| Formula | Case | Functional | Remark | Result |
|---|---|---|---|---|
| vacuum-separated ZrO₂ (111) slab containing 5 cation planes and constructed from the cubic structure (space group Fm-3m) | in-plane lattice relaxed, with areas as cut, bare, held to its symmetry | r2SCAN+rVV10 | not checked against measurements; keeps its phase only while its symmetry is held; the k-mesh can miss a band edge | ionisation energy I (mean of top and bottom faces) 7.44 eV; EA (average of both surfaces) 3.32 eV; calculated band gap Eg (counting any surface states) 4.1 eV |
| an isolated pair of neutral Ga and I atoms | lowest electronic state found, relative to the separate atoms | scalar-relativistic r2SCAN | not checked against measurements | interatomic potential at 0.3 Å 9842.7 eV; interatomic potential at 0.35 Å 6639.2 eV; interatomic potential at 0.4 Å 4681.7 eV; interatomic potential at 0.45 Å 3299.5 eV; interatomic potential at 0.5 Å 2366.4 eV; interatomic potential at 0.6 Å 1317.6 eV |
| O₂Si≡Si• centre near the SiO₂/Si(001) interface, model 2 | 0.9 Å into the amorphous SiO2 from interface 1, total charge 0, reaction: Si• + H2O → Si-OH + H | LC-ωPBE + transition-state theory with a kT/h prefactor | one path at one site in one model; the bonds that change differ from those named; not checked against measurements | base-10 logarithm of the reverse rate constant (s⁻¹) including zero-point energy at 125 °C 0.2; base-10 logarithm of the reverse rate constant (s⁻¹) including zero-point energy at 400 °C 5.6 |
| one Mo atom filling a single Co vacancy 0.9 Å beneath the Co/Si-terminated (100) facet of CoSi | - | rev-vdW-DF2 | - | Mo height above the topmost atoms of the clean surface -0.62 angstrom; Mo offset from the lattice site 0.29 angstrom; r(Mo–nearest Si) 2.45 angstrom; r(Mo–nearest Co) 2.72 angstrom; Bader charge on Mo 0.24 e; maximal displacement magnitude among host atoms 0.38 angstrom |
| formation of TiCpCl2* and AlH(CH₃)₂Cl* from TiCpCl3* and AlH(CH₃)₂* on the Al-terminated γ-TiAl(110) slab | - | harmonic transition-state theory on rev-vdW-DF2 | this method missed its lab check on barriers; DFT didn't follow the whole path | log10 k_fwd (s⁻¹ per site, unit coverages) at 200 °C 6.9; log10 k_fwd (s⁻¹ per site, unit coverages) at 300 °C 7.7; log10 k_fwd (s⁻¹ per site, unit coverages) at 400 °C 8.3 |
| gaseous RuCl3⁺ | triplet, cation of: ruthenium trichloride | ωB97X-D3(BJ) | - | distance from central Ru to ligand Cl 2.088 angstrom; Cl–Ru–Cl interatomic angle 120 ° |
| CH3CCHCCH2 adsorbed on Sc/Si-terminated ScSi(010) (axes c < a < b) | - | rev-vdW-DF2 | - | d_min(C–Sc), adsorbate C to surface Sc 2.43 angstrom; d_min(C–Si), adsorbate C to surface Si 1.88 angstrom; d_max(C-C) within the adsorbate 1.53 angstrom |
| free-standing (112) slab of tetragonal (P42/nmc) Hf₀.₅Zr₀.₅O₂ with 6 cation layers | bare slab with cations ordered in alternating Hf and Zr planes, Miller indices for a 3.6 × 3.6 × 5.2 Å cell | r2SCAN+rVV10 | not checked against measurements; the film left that phase as it relaxed, and what it became depends on the search | average bond length d_avg in cation layer 1 from the surface (mean of both sides of the slab) 2.067 angstrom; average bond length d_avg in cation layer 2 from the surface (mean of both sides of the slab) 2.130 angstrom; average bond length d_avg in cation layer 3 from the surface (mean of both sides of the slab) 2.134 angstrom |
| (2×1) Si₀.₅Ge₀.₅(100) with one hydrogen atom chemisorbed on each atom of the surface dimers | etch step (*Ge)2(*GeH)Si(OH) + H2O(g) → (*Ge)(*GeH)Si(OH)2 + *GeH (H2O breaking the Si-Ge back bond), attack on the 2.39 Å bond of the Si with pre-reaction bonds to O (1.66 Å) and Ge (2.39, 2.39, 2.46 Å), in a cell of 1.22 nm² | HSE06-D3(BJ)//r2SCAN+rVV10 | r2SCAN+rVV10 missed its lab check on barriers; one random arrangement of the alloy | E(TS) − E(adsorbed reactants) 1.49 eV; transition-state energy relative to the separated reactants 0.99 eV; reverse barrier 1.19 eV |
| interstitial H near the interface of pseudomorphic Si0.75Ge0.25 on Si(001) | 1.3 Å into the Si from interface 1, bonded to 2 Si at charge +1, bonded to 1 Si at charge -1, Fermi level at the VBM of Si0.75Ge0.25, against H2 molecules | HISS | one site in one model; not checked against measurements | defect formation energy in charge state +1 0.95 eV; defect formation energy in charge state 0 1.85 eV; defect formation energy in charge state -1 2.50 eV |
| first transition state in the aqueous cleavage of the Si-N bond of SiH(OH)2-NHSiH3 (a cluster model of silicon nitride) by HF with H3O⁺ | 3 further explicit waters, etchant at 1 mol/L, its parts already together, associative path; at this point: Si-F forms and H transfer | B3LYP-D4/C-PCM | - | silicon–nitrogen separation along the bond to the leaving group 1.893 angstrom; modulus of the imaginary frequency ωi 157 1/cm; silicon–fluorine separation along the forming bond 2.369 angstrom; attack angle relative to the bond to the leaving group 173 ° |
| surface reaction BBr₃_ads → BBr₂_ads + Br_ads on single-crystal Mo(110) | - | rev-vdW-DF2 | this method missed its lab check; the saddle is mainly another motion than the bond's breaking; a reactant or product has no intact minimum | intrinsic activation energy of the surface step, from the adsorbed reactant 0.06 eV; ETS relative to the gas-phase reactant -0.79 eV |